formula & symmetry & case & functional & remark & result \\
\hline
CrTi3P4 & P2/m & - & PBEsol & not the ground state & density of states within about 0.2 eV of the Fermi level 0.793 states/eV per atom; spin polarisation near the Fermi level 0.65 %; largest spin moment on one atom 1.763 μB \\
orthorhombic Ba1 Ge2 Ru2 & Fddd, orthorhombic & +3% (010) biaxial strain & SG4 & - & density of states within about 0.2 eV of the Fermi level 0.299 states/eV per atom \\
trigonal Co2 Pt7 & P$\bar{3}$1m, trigonal & - & PBEsol & - & density of states within about 0.2 eV of the Fermi level 1.127 states/eV per atom; spin polarisation near the Fermi level -37.97 %; largest spin moment on one atom 2.027 μB; orbital moment of the most magnetic element 0.043 μB \\
Ca2Ir4CdSi3 & P-4m2 & - & TPSS & - & density of states within about 0.2 eV of the Fermi level 0.322 states/eV per atom \\